Simulation summary

According to HSE06 on r2SCAN geometries, an O atom (neighbours Zn at 1.97 Å (which has 4 O), Zn at 1.98 Å (4 O), In at 2.16 Å (6 O), In at 2.18 Å (5 O); 3.59 Å from the defect) at an O vacancy (charge +1; the missing O was bonded to 2 In and 1 Zn; nearest metals In at 2.0 Å, In at 2.0 Å, Zn at 2.2 Å, Zn at 3.1 Å and Ga at 3.1 Å) in low-density a-InGaZnO₄ (ρ = 5.24 g/cm³) (remark: not checked against measurements; a learned potential made the glass; this form is never the stable one in HSE06) has a ¹⁷O isotropic hyperfine coupling constant of -55.1 MHz, a smallest-magnitude principal component of the oxygen-17 hyperfine interaction of -47.1 MHz, a ¹⁷O hyperfine principal value (intermediate in magnitude) of -47.3 MHz and a largest-magnitude principal component of the oxygen-17 hyperfine interaction of -71.0 MHz.